Simulation summary

| Formula | Case | Method | Remark | Effective long-range hopping barrier with the deepest site as energy zero, charge +2 [eV] |
|---|---|---|---|---|
| oxygen vacancy in amorphous indium–zinc oxide (In:Zn atomic ratio 1:2) | number of atoms: 156, sample index: 5 | HISS | a learned potential made the glass; not checked against measurements; corrected for the glass's own relaxation | 1.83 |